{"compound": "Pb₂BaO₃", "space_group": "Imma", "method": "DSH", "calculated min. direct gap [eV]": 2.756}
{"compound": "AgYCaS₃", "space_group": "C2/m", "method": "DSH", "calculated min. direct gap [eV]": 2.166}
{"compound": "Al₂GaB₂N₅", "space_group": "R3m", "method": "v2-sregTM", "calculated min. direct gap [eV]": 3.779}
{"compound": "ordered Sn₀.₂₅Si₀.₇₅", "space_group": "P6̄m2", "system": "uniaxially strained by +0.5% along [0001]", "method": "mBEEF", "remark": "doubtful: the gap is so narrow that the bands may be crossed or inverted", "calculated min. direct gap [eV]": 0.112}
{"compound": "Li2InGaTe4", "space_group": "I-4", "method": "optB88-vdW", "calculated min. direct gap [eV]": 1.529}
{"compound": "B₆P₂AsSb₃", "space_group": "P3m1", "system": "biaxially strained by -0.8% in the (101̄0) plane", "method": "HISS", "calculated min. direct gap [eV]": 1.517, "E(ε) − E(0) [meV atom⁻¹]": 2.194, "avg. in-plane stress (+ = tension) [GPa]": -3.010}
{"compound": "LaTaO4", "space_group": "Cmc21", "method": "HISS", "calculated min. direct gap [eV]": 5.823}
{"compound": "AuPdSr₂N", "space_group": "P4/mmm", "method": "HSE06", "remark": "doubtful", "calculated min. direct gap [eV]": 0.535}
{"compound": "AlVO4", "space_group": "F-43m", "method": "LC-ωPBE", "calculated min. direct gap [eV]": 10.88}
{"compound": "ordered Ge₀.₃₇₅Si₀.₆₂₅", "space_group": "R3m", "system": "uniaxially strained by +0.8% along [0001]", "method": "r2SCAN", "calculated min. direct gap [eV]": 1.126}
{"compound": "BaS₂O₆", "space_group": "R3", "method": "rVV10", "calculated min. direct gap [eV]": 4.935}
{"compound": "ScSbO₃", "space_group": "R3m", "method": "HSE06", "calculated min. direct gap [eV]": 4.781}